{"formula": "pristine TiN(100) against an amorphous SiO2 surface carrying 4.1 OH groups per nm²", "case": "initial uptake of bis(cyclopentadienyl)ruthenium after the inhibitor aniline (100 Pa; a full layer wherever it stays), partial pressure of the precursor: 10 Pa", "xc": "transition-state theory on rev-vdW-DF2//r2SCAN+rVV10 (no better than guessing on published processes)", "remark": "this method missed its lab check on sticking probabilities; first steps on ideal surfaces, not a film's selectivity; one patch of a glass that a learned potential made; the slab has a lower form; this approach missed its lab check on selectivity; uptake on TiN(100) may be too low", "log10 of the uptake rate on TiN(100) over that on SiO2 at 150 °C": -25.5, "log10 of the uptake rate on TiN(100) over that on SiO2 at 250 °C": -21.4, "log10 of the uptake rate on TiN(100) over that on SiO2 at 350 °C": -18.6}